First-principles data

## tetragonal GeO$_2$
GGA-PBEsol results
elastic stiffness coefficient c$_{44}$: 142.0 GPa
VRH Poisson's ratio: 0.258
longitudinal sound velocity v$_l$ (polycrystalline): 8.133 km s⁻¹
aggregate shear-wave velocity V$_S$: 4.646 km s⁻¹
Debye temperature (elastic): 727.6 K
lab value: C44 161.5 GPa (rutile structure, 298 K), Poisson's ratio 0.26 (tetragonal), longitudinal speed of sound 8.56 km/s (rutile, 293 K, Hill average of single-crystal elastic constants, ultrasonic pulse), transverse speed of sound 4.9 km/s (rutile, 298 K), Debye temperature 773.3 K (rutile, 293 K, from elastic constants, Hill average of single-crystal elastic constants, ultrasonic pulse)

## Zr2VMo3N6 (P312)
r²SCAN results
ΔH$_f$: -0.9 eV per atom

## LuCoC (P42/mmc)
MACE-MPA-0 (machine-learned potential) results
highest zone-center phonon frequency of the computed cell: 948.1 cm-1

## NiCo$_2$SiGe (P$\bar{6}$m2), pressurized to 12 GPa
PET-OMat-S (machine-learned potential) results
mean atomic volume: 12 Å3/atom